Formula, Case, Theory, Remark, Result
H_i point defect near the interface of a-Al₂O₃ on a-SiO₂, "host a-SiO₂, depth from interface 1: 0.7 Å, bonded neighbors: 1 O at q = +1, 2 Al at q = -1", HSE06 hybrid DFT, one site in one model; its depth differs with its charge, "integrated spin density in charge state -1 0.00 μB; shortest bond length of the H atom, to Al, charge state -1 1.751 Å; intrinsic atomic orbital charge, H atom, q = -1 -0.29 e"
Zn₂SnO₄ (P₄₁₂₂) with 6.25% Sb substitution for Zn (1.5×10²¹ cm⁻³), "periodic supercell, dopant charge state q = 0, site next to 4 O, undoped r2SCAN cell parameters, site point group 2, SOC not included", TASK on r2SCAN geometries, not checked against measurements, energy shift on doping of the lowest component of the split conduction band minimum -2.125 eV; spectral weight of the lowest CBM-derived level 28 %; energy of the second-lowest split conduction-band-edge level in the doped crystal relative to the undoped edge 0.392 eV; spectral weight of the second-lowest level of the split conduction band edge 69 %
α-cristobalite SiO₂(101) at a hydroxyl coverage of 4.9 nm⁻² (one OH per silanol Si), "reaction Y-O-H* + ZnEt2 → Y-O-ZnEt* + C2H6 (next cycle's ligand exchange; following O-H* + YCp3 → O-Y(C5H5)2* + CpH and then O-Y(C5H5)2* + H2O → O-Y(C5H5)(OH)* + CpH and then O-Y(C5H5)(OH)* + H2O → O-Y(OH)2* + CpH; the grafted Y is bonded to three O and one OH of the surface), cell area 1.63 nm²", HSE06-D3(BJ)//r2SCAN+rVV10, "a surface group had already gained or lost an atom, unlike in the equation; the reference surface relaxed to a lower form; the starting fragment isn't quite the equation's", "calculated pre-reaction bandgap of the thin slab with surface states included 6.48 eV; slab HOMO energy vs. vacuum before reaction -7.60 eV; vacuum-referenced LUMO level of the slab prior to the reaction -1.12 eV; calculated thin-slab band gap including surface states at the transition state 4.61 eV; calculated E_gap (thin slab, incl. surface states, after reaction, any gas product removed) 5.65 eV; highest occupied level of the slab relative to the vacuum level after the reaction and removal of any gaseous product -6.93 eV"
cubic BN (F-43m) with Be on 3.12% of the B sites (2.7×10²¹ cm⁻³), "periodic array of neutral dopants, at the undoped r2SCAN lattice, no spin-orbit coupling", r2SCAN meta-GGA, the same calculation in HSE06 missed its lab check, calculated doping-induced band gap change between the host-like band edges -0.026 eV
CdTe, "Re_Cd, charge +1, atom: Cd with 4 Te at 2.82 to 2.93 Å, 4.6 Å from the defect", PBEsol ΔSCF on r2SCAN geometries, "such values missed their lab check, which had only other elements", Cd 3d BE shift vs. pristine crystal 0.17 eV
gas-phase dissociative electron attachment e⁻ + VCpF → VCp⁻ + F, -, ωB97M-V//ωB97X-D3(BJ), not checked against measurements; a ground state's spin is unsure, thermochemical threshold Eth(0 K) 6.32 eV
amorphous ternary oxide containing indium and gallium in a mole ratio of 3 to 1, "In atom (with a share of the trapped electrons; neighbours O at 2.10, 2.16, 2.17, 2.23 and 2.36 Å; nearest metal In at 3.21 Å; 2.29 Å from the defect) at an O vacancy (charge 0; the missing O was bonded to 4 In; nearest metals In at 1.7 Å, In at 2.3 Å, In at 2.6 Å, In at 2.7 Å and Ga at 2.9 Å)", HSE06 ΔSCF on r2SCAN geometries, not checked against measurements; a learned potential made the glass; it may ionize in a larger cell, ΔBE(In 3d) relative to the In mean in the defect-free film -0.33 eV
subsurface O_i in Ru(101̄0), "7 O* per cell, areal density 10.1 nm⁻², weakest-binding one moved to its minimum-energy site in the first 2.15 Å under the surface, other O* staying adsorbed", RPBE on rescaled rev-vdW-DF2 geometries, the same calculation in rev-vdW-DF2 missed its lab check on pure metals, relative energy (on-surface oxygen taken as zero) 2.49 eV